r2SCAN+rVV10 run on Tl₂ScNpSe₄ (space group P2/m) finished: sizes of spin moments (with spin-orbit coupling, Np) = 3.50 μB
r2SCAN+rVV10 run on AsTeSe₄ (space group C2/m) finished: states at the Fermi level = 0.45 per eV per atom
r2SCAN run on Mn8Si (space group Fmm2) finished: elastic constant (C11) = 147 GPa, elastic constant (C12) = 46.2 GPa, elastic constant (C13) = 67.3 GPa, elastic constant (C22) = 126 GPa, elastic constant (C23) = 76.2 GPa, elastic constant (C33) = 106 GPa
r2SCAN run on Ca₂Sc₃Pt₄ (space group P2₁/c) finished: states at the Fermi level = 0.54 per eV per atom
r2SCAN run on Sc₂AuZn (space group Fm3̄m), gold-197 Mössbauer spectra finished: quadrupole splitting (Au) = 0.00 mm/s
r2SCAN run on Sc3Pt3Zn (space group Cmcm) finished: reflectance (450 nm) = 40 %, reflectance (550 nm) = 51 %, reflectance (633 nm) = 57 %, reflectance (650 nm) = 58 %
r2SCAN shifted to the HSE06 gap run on KBeP₃O₉ (space group P2₁2₁2₁) finished: refractive index at 589 nm (along a) = 1.52, refractive index at 589 nm (along b) = 1.52, refractive index at 589 nm (along c) = 1.53
r2SCAN run on CoPd2Pt (space group P4/mmm) finished: resistivity times mean free path along worst axis = 10.1 ×10⁻¹⁶ Ω m², spin polarisation of current = 14 %
r2SCAN run on CaAu6Zn6 (space group Immm) finished: permittivity at 633 nm (ε1) = -18, permittivity at 633 nm (ε2) = 16
r2SCAN run on BaPt₂P₂ (space group P4/nmm) finished: absorption of a small sphere in water (400 to 700 nm) = 22 μm²/μm³, absorption of a small sphere in water (700 to 1350 nm) = 7.7 μm²/μm³
r2SCAN+SOC run on AgMgScF₆ (space group P3̄1c) finished: valence spin splitting = 0.00 meV, valence spin splitting coefficient α = 0.00 eV Å, conduction spin splitting = 0.00 meV, conduction spin splitting coefficient α = 0.00 eV Å
r2SCAN+rVV10 run on C₈H₈N₂OS (space group P1̄) finished: mean Bader charge (C) = 0.31 e, mean Bader charge (H) = 0.17 e, mean Bader charge (O) = -1.17 e, mean Bader charge (N) = -1.33 e, mean Bader charge (S) = -0.07 e